Simulation summary

breyite (CaSiO3) [P-1]
functional: r2SCAN
unit cell dimension a: 6.664 angstrom
b-axis lattice constant: 6.707 angstrom
lattice parameter c: 9.286 angstrom

Ni9Pb2Ge (nickel lead germanide) [P-3m1, No. 164]
functional: r2SCAN
heat of formation: 0.06 eV per atom

BaAgBi intermetallic [P-6m2, No. 187], neutral vacant silver site (Va(Ag)), 24 atoms per supercell, pure elements as reference
functional: r2SCAN
defect formation energy: 0.41 eV

Ti5O2 (titanium oxide) [C2/c, No. 15], (001) surface, t_film = 10.7 Å
functional: PBEsol
surface energy σ: 2.28 J/m^2

Cu2NiAsS4 [I-42m, No. 121]
functional: HSE06
DOS within ~0.4 eV of EF: 0.337 states/eV per atom

Co5Pd intermetallic [P-3m1, No. 164]
functional: PBEsol+DMFT
maximum PM-phase persistent d-shell moment: 1.159 Bohr magnetons
largest equal-time local magnetic moment of any d shell: 1.744 Bohr magnetons
quasi-particle mass in units of the bare band mass: 2.742

ThTa2O7 (thorium tantalum oxide) [C2/m, No. 12], substitutional nitrogen impurity at the oxygen site (N(O)) (site 1 of 7), 1 out of 28
functional: r²SCAN+rVV10
total spin moment ms of the cell: 1 Bohr magnetons
largest local spin magnetic moment μ_spin: 0.656 Bohr magnetons

BaSrNiF6 (barium strontium nickel fluoride) [P3m1, No. 156]
functional: SCAN+rVV10
calculated bandgap: 3.87 eV

fluorite PuO2, neutral lithium at an interstitial site (Li(i)), periodic cell with 24 atoms
functional: HSE06
total spin moment ms of the cell: 33 Bohr magnetons
largest local spin magnetic moment μ_spin: 3.935 Bohr magnetons

WMoSSe3, substitutional niobium impurity at the tungsten site (Nb(W)) in a sheet, 1 out of 6
functional: r2SCAN
substitution energy: -0.85 eV

ScSbSeTe2, As substituting for Se in a sheet, 1 in 4
functional: N12
substitution energy: 1.59 eV

Hf3MnIr2 [P4/mmm], (110) surface, 4.6 Å film
functional: HSE03
workfunction: 4.12 eV

Pd7Ag2 [P-31m], (11-20) surface, 9.6 Å film
functional: r2SCAN
remark: doubtful
DOS within ~0.2 eV of EF: 1.291 states/eV per atom

ordered Hg0.6Zn0.4Te [R3m, No. 160], (11-20) surface, t_film = 4.5 Å
functional: HISS
calculated bandgap: 2.61 eV

Mn3Co4Ga [I4/mmm], (100) surface, 4.0 Å film
functional: PBEsol+DMFT
maximum PM-phase persistent d-shell moment: 4.003 Bohr magnetons
largest equal-time local magnetic moment of any d shell: 4.075 Bohr magnetons

U2Rh2In intermetallic [P4/mbm, No. 127]
functional: HSE06
DOS within ~0.4 eV of EF: 0.605 states/eV per atom
spin polarisation of the electronic states near the Fermi level: 18.47 %
largest local spin magnetic moment μ_spin: 1.980 Bohr magnetons

Cs2HOCl [P21/m, No. 11]
functional: revTPSS
remark: doubtful: it includes the strain energy of another functional's geometry
heat of formation: -1.54 eV per atom

Y2SiS [I41/amd, No. 141]
functional: HSE06
heat of formation: -1.60 eV per atom

Mg2Zn8Se2Te3S5 [Pm, No. 6]
functional: r2SCAN
conduction-band effective mass: 0.18 m0

Ti7Ni6 intermetallic [R-3m, No. 166]
functional: r2SCAN
unit cell dimension a: 4.834 angstrom
lattice parameter c: 25.93 angstrom
D_calc: 6.524 g cm⁻³
⟨dNN⟩: 2.509 angstrom
shortest nearest-neighbor distance: 2.377 angstrom

SrCa2Au intermetallic [P4/mmm, No. 123], substitutional lithium impurity at the gold site (Li(Au)), 1 out of 8
functional: PBEsol
DOS within ~0.4 eV of EF: 0.915 states/eV per atom

W4Mo4Cr intermetallic [Fmmm, No. 69], (001) surface, t_film = 13.2 Å
functional: r2SCAN
DOS within ~0.2 eV of EF: 0.714 states/eV per atom

Sc2Pt2Ga3Al intermetallic [Cm, No. 8], (010) surface, t_film = 8.4 Å
functional: r2SCAN
DOS within ~0.2 eV of EF: 0.430 states/eV per atom

SrMg5Te2Se4 [C2, No. 5]
functional: r2SCAN
mean atomic volume: 24.1 Å3/atom

Zr2Ta2Se7S [P-3m1, No. 164], middle impurity pair
functional: HSE06+D3(BJ)
remark: doubtful: it includes the strain energy of another functional's geometry
E_int of the pair (< 0 for attraction): 0.013 eV

Ni6In2N [Fm-3m]
functional: HSEsol
remark: doubtful: the average over energy may be far from the value at the Fermi level itself, and can even change the other way
DOS within ~0.4 eV of EF: 0.331 states/eV per atom

Tl2CdGeS4 [I-42m], (001) surface, 9.7 Å film
functional: HSE06
ionization potential (IP): 5.76 eV

InGa2Al2P3Sb2 [C2, No. 5]
functional: PBEsol
calculated bandgap: 0.47 eV

RuRh2Co2 intermetallic [P3m1, No. 156], substitutional iron impurity at the cobalt site (Fe(Co)) (next to 12 Co), with 25% iron
functional: r2SCAN
DOS within ~0.4 eV of EF: 1.103 states/eV per atom
spin polarisation of the electronic states near the Fermi level: -9.72 %
total spin moment ms of the cell: 9.189 Bohr magnetons
largest local spin magnetic moment μ_spin: 3.025 Bohr magnetons

Mg2LaAs2 [P-3m1], (11-20) surface, 10.9 Å film
functional: r2SCAN
DOS within ~0.2 eV of EF: 0.398 states/eV per atom

Hf2ZrSnSe8 (hafnium zirconium tin selenide) [P3m1, No. 156], substitutional bismuth impurity at the tin site (Bi(Sn)), 1 out of 4
functional: HSE06+D3(BJ)
remark: doubtful
total spin moment ms of the cell: 0.500 Bohr magnetons
largest local spin magnetic moment μ_spin: 0.051 Bohr magnetons

Y3Cu2Al intermetallic [P4/mmm, No. 123], (110) surface, t_film = 7.3 Å
functional: LDA
remark: doubtful: it includes the strain energy of another functional's geometry
surface energy σ: 1.34 J/m^2